r2SCAN gives Zn7Co5Sc (No. 44) a net magnetic moment μ of 0.57 μB per atom.
r²SCAN+rVV10 gives VKOBr4 (No. 5) a ⟨q_Bader⟩(K) of 0.84 e, a ⟨q_Bader⟩(V) of 1.95 e, a ⟨q_Bader⟩(O) of -0.78 e and a ⟨q_Bader⟩(Br) of -0.50 e.